Relaxed structures from a DFT study of S on P's site at the P core of the Lomer edge dislocation in GaP (F-43m)

They can include metastable forms and reference structures, such as a clean host or a free molecule. Learned potentials proposed many of the starting structures, and made any amorphous part.

The defect in the dipole's cell (Ga280P279S, charge +1), relaxed in r2SCAN:
560
Lattice="19.1433 -19.3605 -1.9294 19.1434 19.3605 1.9258 0 0 15.4207" pbc="T T T"
Ga 19.189 -17.294 -0.002
P 17.389 -15.856 -0.002
P 21.197 -15.917 -0.002
Ga 19.655 -11.771 -0.002
Ga 23.488 -11.809 -0.003
Ga 15.907 -11.67 -0.002
Ga 12.145 -11.508 -0.001
P 25.486 -10.461 -0.005
P 21.59 -10.39 -0.003
P 10.207 -10.258 -0.001
P 14.075 -10.263 -0.002
P 17.818 -10.338 -0.002
Ga 8.297 -6.416 -0.001
Ga 12.116 -6.415 -0.002
Ga 15.864 -6.313 -0.002
Ga 19.576 -6.227 -0.003
Ga 23.419 -6.222 -0.006
Ga 27.322 -6.168 -0.021
Ga 31.33 -6.128 0.016
P 10.207 -5.16 -0.001
P 6.463 -5.025 -0.001
P 13.951 -5.025 -0.001
P 17.647 -4.842 -0.002
P 21.45 -4.83 -0.003
P 25.321 -4.78 -0.008
P 29.307 -4.684 -0.034
P 33.348 -4.743 0.006
Ga 9 -1.19 -0.002
Ga 11.419 -1.19 -0.001
Ga 5.338 -0.791 -0.001
Ga 15.083 -0.79 -0.002
Ga 1.495 -0.712 -0.003
Ga 18.932 -0.714 -0.004
Ga 22.807 -0.669 -0.009
Ga 35.922 -0.658 -0.018
Ga 26.747 -0.566 -0.035
Ga 32.031 -0.499 -0.05
P 18.818 -18.638 1.929
Ga 21.402 -14.551 1.926
Ga 17.592 -14.498 1.929
P 23.408 -13.202 1.925
P 19.549 -13.137 1.926
P 15.839 -12.994 1.927
Ga 10.207 -8.966 1.927
Ga 14.064 -8.97 1.926
Ga 17.816 -9 1.926
Ga 21.585 -9.004 1.925
Ga 25.465 -9.038 1.925
Ga 29.341 -9.042 1.925
P 8.274 -7.706 1.927
P 12.139 -7.706 1.926
P 15.942 -7.628 1.926
P 19.681 -7.593 1.926
P 23.516 -7.618 1.925
P 27.4 -7.574 1.925
Ga 10.209 -3.88 1.927
Ga 6.586 -3.718 1.927
Ga 13.833 -3.718 1.926
Ga 17.448 -3.486 1.926
Ga 21.245 -3.46 1.925
Ga 28.853 -3.484 1.925
Ga 25.114 -3.399 1.925
Ga 33.623 -3.356 1.925
P 8.455 -2.426 1.926
P 11.963 -2.427 1.927
P 4.932 -2.127 1.927
P 15.487 -2.126 1.926
P 19.263 -2.063 1.926
P 23.093 -2.029 1.925
P 35.634 -2.007 1.924
P 27.021 -1.919 1.925
S 31.77 -1.809 1.925
Ga 7.866 1.833 1.927
Ga 12.555 1.833 1.926
Ga 3.899 2.015 1.927
Ga 16.525 2.014 1.926
Ga 20.382 2.06 1.925
Ga 24.168 2.122 1.925
Ga 34.557 2.15 1.924
Ga 27.705 2.564 1.924
Ga 31.009 2.585 1.924
P 10.21 2.987 1.926
P 5.997 3.333 1.927
P 14.423 3.333 1.926
P 18.37 3.442 1.926
P 22.188 3.491 1.926
P 25.762 3.761 1.925
P 32.951 3.776 1.924
P 29.349 4.116 1.925
Ga 8.266 7.414 1.926
Ga 12.147 7.416 1.927
Ga 16.067 7.557 1.926
Ga 19.903 7.589 1.926
Ga 23.652 7.688 1.925
Ga 27.413 7.851 1.925
P 10.205 8.884 1.925
P 14.066 8.908 1.925
P 17.966 8.975 1.926
P 21.74 9.022 1.925
P 25.482 9.096 1.925
Ga 23.692 13.048 1.925
Ga 19.976 13.136 1.925
Ga 16.117 13.161 1.931
P 18.101 14.537 1.926
P 21.908 14.52 1.926
Ga 31.331 -6.129 3.834
P 33.348 -4.743 3.843
P 28.237 1.272 3.847
P 30.485 1.284 3.837
Ga 19.187 -17.294 3.86
P 17.385 -15.858 3.858
P 21.196 -15.917 3.855
Ga 19.654 -11.771 3.855
Ga 23.488 -11.809 3.854
Ga 15.906 -11.67 3.855
Ga 12.144 -11.508 3.854
P 25.486 -10.46 3.855
P 21.589 -10.39 3.854
P 10.206 -10.258 3.854
P 14.075 -10.263 3.854
P 17.818 -10.338 3.854
Ga 8.297 -6.416 3.855
Ga 12.116 -6.415 3.854
Ga 15.863 -6.313 3.854
Ga 19.576 -6.227 3.854
Ga 23.419 -6.222 3.856
Ga 27.322 -6.167 3.87
P 10.207 -5.16 3.855
P 6.463 -5.025 3.855
P 13.951 -5.025 3.854
P 17.647 -4.842 3.854
P 21.45 -4.83 3.854
P 25.321 -4.78 3.857
P 29.307 -4.684 3.884
Ga 9 -1.19 3.854
Ga 11.419 -1.19 3.855
Ga 5.338 -0.79 3.856
Ga 15.083 -0.79 3.854
Ga 1.495 -0.711 3.858
Ga 18.932 -0.714 3.855
Ga 22.807 -0.669 3.86
Ga 35.922 -0.659 3.866
Ga 26.747 -0.565 3.885
Ga 32.033 -0.499 3.899
P 7.434 0.518 3.855
P 12.986 0.518 3.854
P 3.536 0.67 3.856
P 16.888 0.668 3.854
P 20.758 0.714 3.854
P 24.638 0.784 3.856
P 34.112 0.817 3.86
Ga 10.209 4.452 3.854
Ga 6.154 4.715 3.855
Ga 14.264 4.715 3.854
Ga 18.16 4.809 3.854
Ga 21.973 4.853 3.854
Ga 25.66 5.088 3.852
Ga 33.046 5.097 3.855
Ga 29.351 5.365 3.852
P 8.249 5.972 3.854
P 12.168 5.973 3.854
P 16.151 6.162 3.854
P 20.014 6.222 3.853
P 23.723 6.361 3.852
P 27.418 6.567 3.853
P 31.283 6.569 3.852
Ga 14.082 10.332 3.854
Ga 17.965 10.364 3.854
Ga 21.74 10.361 3.853
Ga 25.493 10.39 3.853
P 23.614 11.733 3.853
P 12.137 11.792 3.854
P 16.03 11.754 3.854
P 19.873 11.77 3.853
Ga 18.325 15.905 3.854
Ga 22.115 15.875 3.854
P 20.304 17.302 3.853
P 18.8 -18.645 5.782
Ga 21.401 -14.551 5.783
Ga 17.59 -14.5 5.786
P 23.408 -13.201 5.782
P 19.548 -13.137 5.783
P 15.837 -12.997 5.782
Ga 10.207 -8.967 5.782
Ga 14.064 -8.97 5.782
Ga 17.816 -8.999 5.782
Ga 21.587 -9.003 5.782
Ga 25.468 -9.036 5.785
Ga 29.35 -9.032 5.778
P 8.274 -7.706 5.782
P 12.139 -7.706 5.782
P 15.942 -7.628 5.782
P 19.682 -7.593 5.782
P 23.519 -7.618 5.784
P 27.403 -7.576 5.796
Ga 10.208 -3.88 5.782
Ga 6.582 -3.717 5.782
Ga 13.835 -3.717 5.782
Ga 17.455 -3.485 5.781
Ga 21.268 -3.456 5.782
Ga 25.195 -3.378 5.785
Ga 33.5 -3.364 5.784
Ga 29.321 -3.196 5.783
P 8.453 -2.426 5.782
P 11.964 -2.427 5.782
P 4.925 -2.127 5.782
P 15.491 -2.127 5.781
P 19.274 -2.065 5.782
P 23.128 -2.034 5.783
P 35.576 -2.028 5.781
P 27.128 -1.929 5.789
P 31.567 -1.923 5.754
Ga 7.866 1.833 5.783
Ga 12.555 1.833 5.782
Ga 3.897 2.015 5.785
Ga 16.525 2.014 5.782
Ga 20.381 2.061 5.783
Ga 24.166 2.122 5.786
Ga 34.553 2.142 5.8
Ga 27.704 2.564 5.777
Ga 31.008 2.567 5.779
P 10.209 2.987 5.782
P 5.997 3.333 5.783
P 14.423 3.333 5.782
P 18.369 3.442 5.782
P 22.187 3.492 5.782
P 25.761 3.762 5.778
P 32.948 3.769 5.78
P 29.355 4.109 5.774
Ga 8.265 7.414 5.783
Ga 12.147 7.416 5.782
Ga 16.067 7.557 5.782
Ga 19.903 7.589 5.781
Ga 23.652 7.687 5.78
Ga 27.413 7.85 5.781
P 10.205 8.884 5.783
P 14.066 8.908 5.783
P 17.966 8.975 5.781
P 21.74 9.022 5.78
P 25.482 9.096 5.781
Ga 23.693 13.047 5.781
Ga 19.976 13.136 5.782
Ga 16.117 13.16 5.777
P 18.101 14.537 5.781
P 21.908 14.52 5.781
Ga 19.178 -17.298 7.709
P 17.372 -15.867 7.708
P 21.19 -15.92 7.708
Ga 19.655 -11.77 7.709
Ga 23.489 -11.807 7.71
Ga 15.905 -11.671 7.709
Ga 12.143 -11.51 7.709
P 25.489 -10.459 7.712
P 21.591 -10.389 7.709
P 10.206 -10.259 7.709
P 14.074 -10.264 7.709
P 17.817 -10.339 7.709
Ga 8.297 -6.415 7.71
Ga 12.117 -6.415 7.709
Ga 15.866 -6.312 7.709
Ga 19.583 -6.224 7.709
Ga 23.437 -6.212 7.709
Ga 27.371 -6.119 7.71
Ga 31.327 -6.114 7.706
P 10.207 -5.159 7.71
P 6.462 -5.025 7.71
P 13.952 -5.025 7.709
P 17.651 -4.841 7.709
P 21.46 -4.829 7.709
P 25.343 -4.772 7.71
P 33.354 -4.764 7.707
P 29.35 -4.643 7.702
Ga 8.999 -1.189 7.709
Ga 11.419 -1.189 7.71
Ga 5.333 -0.791 7.71
Ga 15.085 -0.79 7.709
Ga 1.482 -0.712 7.711
Ga 18.936 -0.714 7.709
Ga 22.817 -0.669 7.711
Ga 35.888 -0.664 7.71
Ga 26.767 -0.569 7.717
Ga 31.933 -0.568 7.702
P 7.431 0.517 7.71
P 12.987 0.517 7.709
P 3.528 0.668 7.711
P 16.89 0.668 7.709
P 20.762 0.713 7.709
P 24.646 0.784 7.71
P 34.058 0.787 7.707
P 28.231 1.288 7.707
P 30.473 1.289 7.706
Ga 10.209 4.452 7.71
Ga 6.154 4.715 7.711
Ga 14.263 4.716 7.71
Ga 18.16 4.81 7.709
Ga 21.972 4.854 7.709
Ga 25.66 5.087 7.706
Ga 33.043 5.093 7.708
Ga 29.352 5.359 7.705
P 8.249 5.972 7.711
P 12.167 5.974 7.71
P 16.151 6.162 7.71
P 20.013 6.222 7.709
P 23.723 6.361 7.707
P 27.42 6.564 7.706
P 31.282 6.567 7.706
Ga 14.077 10.343 7.707
Ga 17.963 10.366 7.707
Ga 21.74 10.361 7.708
Ga 25.493 10.389 7.709
P 23.615 11.733 7.709
P 12.139 11.813 7.704
P 16.029 11.758 7.706
P 19.873 11.769 7.709
Ga 18.291 15.909 7.711
Ga 22.104 15.876 7.709
P 20.286 17.298 7.709
P 18.8 -18.645 9.635
Ga 21.401 -14.552 9.634
Ga 17.59 -14.501 9.631
P 23.408 -13.203 9.635
P 19.548 -13.138 9.634
P 15.837 -12.997 9.636
Ga 10.207 -8.966 9.636
Ga 14.065 -8.969 9.636
Ga 17.819 -8.998 9.636
Ga 21.592 -9 9.635
Ga 25.479 -9.023 9.635
Ga 29.352 -9.027 9.635
P 8.274 -7.706 9.637
P 12.139 -7.706 9.636
P 15.943 -7.627 9.636
P 19.685 -7.592 9.636
P 23.524 -7.614 9.635
P 27.416 -7.557 9.635
Ga 10.208 -3.88 9.637
Ga 6.581 -3.717 9.637
Ga 13.835 -3.717 9.637
Ga 17.458 -3.484 9.636
Ga 21.273 -3.454 9.636
Ga 25.209 -3.371 9.635
Ga 33.49 -3.365 9.635
Ga 29.349 -3.212 9.635
P 8.452 -2.427 9.637
P 11.964 -2.427 9.637
P 4.924 -2.128 9.638
P 15.492 -2.127 9.636
P 19.277 -2.065 9.636
P 23.133 -2.034 9.636
P 35.568 -2.03 9.635
P 27.143 -1.929 9.635
P 31.558 -1.924 9.635
Ga 7.864 1.832 9.637
Ga 12.555 1.833 9.637
Ga 3.893 2.014 9.638
Ga 16.525 2.014 9.636
Ga 20.382 2.061 9.636
Ga 24.167 2.121 9.636
Ga 34.535 2.124 9.634
Ga 27.701 2.571 9.635
Ga 31.004 2.572 9.635
P 10.209 2.987 9.637
P 5.995 3.332 9.637
P 14.423 3.333 9.637
P 18.369 3.443 9.637
P 22.187 3.493 9.636
P 25.757 3.765 9.635
P 32.946 3.768 9.635
P 29.352 4.114 9.635
Ga 8.269 7.417 9.637
Ga 12.148 7.42 9.636
Ga 16.065 7.56 9.636
Ga 19.902 7.591 9.636
Ga 23.653 7.686 9.636
Ga 27.414 7.847 9.635
P 10.209 8.89 9.637
P 14.065 8.914 9.636
P 17.965 8.977 9.635
P 21.741 9.021 9.636
P 25.484 9.094 9.636
Ga 23.692 13.048 9.636
Ga 19.975 13.138 9.637
Ga 16.118 13.157 9.637
P 18.098 14.535 9.637
P 21.907 14.52 9.636
Ga 19.187 -17.295 11.558
P 17.384 -15.858 11.559
P 21.196 -15.917 11.562
Ga 19.655 -11.771 11.561
Ga 23.489 -11.808 11.561
Ga 15.907 -11.67 11.562
Ga 12.145 -11.508 11.564
P 25.488 -10.46 11.558
P 21.591 -10.39 11.561
P 10.206 -10.258 11.564
P 14.075 -10.263 11.563
P 17.818 -10.338 11.563
Ga 8.297 -6.416 11.565
Ga 12.117 -6.415 11.564
Ga 15.866 -6.312 11.564
Ga 19.583 -6.224 11.563
Ga 23.437 -6.212 11.562
Ga 27.371 -6.119 11.561
Ga 31.327 -6.114 11.564
P 10.207 -5.16 11.564
P 6.462 -5.025 11.564
P 13.952 -5.025 11.564
P 17.651 -4.841 11.563
P 21.46 -4.829 11.563
P 25.343 -4.773 11.56
P 33.354 -4.763 11.563
P 29.35 -4.643 11.568
Ga 8.999 -1.189 11.564
Ga 11.418 -1.189 11.564
Ga 5.332 -0.791 11.565
Ga 15.085 -0.79 11.564
Ga 1.482 -0.712 11.564
Ga 18.936 -0.714 11.563
Ga 22.817 -0.669 11.561
Ga 35.888 -0.664 11.559
Ga 26.767 -0.569 11.553
Ga 31.933 -0.569 11.567
P 7.431 0.517 11.565
P 12.987 0.517 11.564
P 3.528 0.667 11.565
P 16.89 0.668 11.563
P 20.762 0.713 11.563
P 24.646 0.784 11.562
P 34.058 0.788 11.562
P 28.231 1.288 11.563
P 30.473 1.289 11.564
Ga 10.21 4.453 11.564
Ga 6.155 4.716 11.564
Ga 14.263 4.717 11.564
Ga 18.159 4.811 11.564
Ga 21.971 4.855 11.563
Ga 25.66 5.087 11.564
Ga 33.043 5.093 11.561
Ga 29.352 5.359 11.565
P 8.251 5.974 11.564
P 12.168 5.976 11.564
P 16.15 6.165 11.564
P 20.012 6.224 11.564
P 23.723 6.361 11.564
P 27.42 6.564 11.565
P 31.282 6.567 11.563
Ga 14.076 10.344 11.564
Ga 17.964 10.365 11.564
Ga 21.739 10.362 11.563
Ga 25.493 10.389 11.562
P 23.615 11.733 11.563
P 12.141 11.81 11.564
P 16.032 11.754 11.564
P 19.873 11.77 11.564
Ga 18.286 15.911 11.564
Ga 22.102 15.877 11.564
P 20.283 17.297 11.564
P 18.818 -18.638 13.488
Ga 21.402 -14.551 13.49
Ga 17.592 -14.498 13.488
P 23.409 -13.202 13.489
P 19.55 -13.137 13.49
P 15.839 -12.994 13.491
Ga 10.207 -8.966 13.492
Ga 14.064 -8.969 13.491
Ga 17.817 -9 13.491
Ga 21.587 -9.003 13.489
Ga 25.467 -9.037 13.485
Ga 29.35 -9.032 13.492
P 8.274 -7.706 13.492
P 12.139 -7.706 13.491
P 15.943 -7.628 13.491
P 19.682 -7.593 13.49
P 23.519 -7.619 13.487
P 27.402 -7.577 13.474
Ga 10.208 -3.88 13.492
Ga 6.582 -3.717 13.492
Ga 13.835 -3.717 13.492
Ga 17.456 -3.485 13.491
Ga 21.268 -3.456 13.489
Ga 25.195 -3.378 13.485
Ga 33.499 -3.364 13.485
Ga 29.321 -3.196 13.487
P 8.453 -2.427 13.492
P 11.963 -2.428 13.492
P 4.925 -2.127 13.493
P 15.491 -2.127 13.491
P 19.274 -2.065 13.491
P 23.128 -2.034 13.488
P 35.575 -2.028 13.488
P 27.128 -1.93 13.482
P 31.567 -1.922 13.516
Ga 7.866 1.833 13.492
Ga 12.555 1.833 13.491
Ga 3.897 2.015 13.491
Ga 16.524 2.015 13.49
Ga 20.381 2.061 13.489
Ga 24.166 2.122 13.486
Ga 34.553 2.141 13.469
Ga 27.705 2.564 13.494
Ga 31.008 2.567 13.491
P 10.21 2.988 13.492
P 5.997 3.333 13.492
P 14.423 3.334 13.491
P 18.369 3.443 13.491
P 22.187 3.493 13.49
P 25.761 3.762 13.493
P 32.948 3.769 13.49
P 29.355 4.109 13.496
Ga 8.269 7.417 13.492
Ga 12.148 7.42 13.492
Ga 16.065 7.56 13.492
Ga 19.902 7.591 13.492
Ga 23.652 7.687 13.491
Ga 27.413 7.85 13.49
P 10.208 8.889 13.492
P 14.065 8.914 13.493
P 17.965 8.977 13.493
P 21.74 9.022 13.491
P 25.482 9.096 13.491
Ga 23.692 13.048 13.49
Ga 19.974 13.138 13.491
Ga 16.118 13.157 13.492
P 18.098 14.535 13.491
P 21.907 14.52 13.491
P 7.434 0.518 15.42
P 12.986 0.517 15.419
P 3.536 0.669 15.42
P 16.888 0.668 15.418
P 20.757 0.714 15.417
P 24.638 0.784 15.416
P 34.111 0.817 15.409
P 28.237 1.272 15.423
P 30.484 1.284 15.432
Ga 10.209 4.452 15.419
Ga 6.155 4.715 15.419
Ga 14.263 4.716 15.419
Ga 18.16 4.809 15.419
Ga 21.973 4.853 15.418
Ga 25.66 5.088 15.418
Ga 33.046 5.097 15.415
Ga 29.351 5.365 15.418
P 8.25 5.972 15.419
P 12.168 5.974 15.419
P 16.151 6.162 15.419
P 20.014 6.222 15.419
P 23.723 6.361 15.419
P 27.418 6.567 15.418
P 31.283 6.569 15.418
Ga 14.076 10.343 15.422
Ga 17.963 10.366 15.421
Ga 21.739 10.362 15.418
Ga 25.492 10.39 15.418
P 23.614 11.733 15.418
P 12.139 11.813 15.425
P 16.029 11.759 15.423
P 19.873 11.77 15.418
Ga 18.291 15.909 15.417
Ga 22.104 15.876 15.418
P 20.286 17.298 15.418
